Simulation summary

Within rev-vdW-DF2, SiH3OCH(CH3)2/C54-TiSi2(111) (Si-terminated) is found to have a shortest bond from adsorbate Si to surface Ti of 2.99 Å, a shortest bond from adsorbate H to surface Ti of 1.87 Å, a C-C bond length within the adsorbate of 1.52 Å, a C-O bond length within the adsorbate of 1.45 Å, a O-Si bond length within the adsorbate of 1.65 Å and a longest Si-H bond length within the adsorbate of 1.60 Å.